DFT results

Formula	System	Theory	Remark	Transition level above valence band of amorphous In2O3 (+5/+4) [eV]
an O vacancy with added SH near the interface of amorphous HfO2 on amorphous In2O3	0.6 Å into the amorphous In2O3 from interface 1	HSE06	one site in one model; one charge is only metastable; the glass itself may hold the carrier; the passivant doesn't stay bonded at the defect; includes a wider rearrangement of the stack; its depth differs with its charge; this method missed its lab check	2.28